DFT results

| Formula | Symmetry | Case | Functional | Result |
|---|---|---|---|---|
| Ag3P11 | Cm, #8 | T = 600 K | r2SCAN | cutoff frequency for 50% of the phonon heat transport in 100 nm grains 37 cm^-1; cutoff frequency for 90% of the phonon heat transport in 100 nm grains 184 cm^-1 |
| CuAl2AsSe2 | I-4m2 | - | r2SCAN | gravimetric heat capacity (T = 300 K) 0.390 J/(g K) |
| Ta3C2 | R-3m, #166 | - | r2SCAN | intrinsic resistivity at 300 K 14 micro-ohm cm |
| KSnSb | P6_3mc, #186 | - | r2SCAN+rVV10 | average phonon frequency of the K atoms 103 cm^-1; average phonon frequency of the Sn atoms 105 cm^-1; average phonon frequency of the Sb atoms 106 cm^-1 |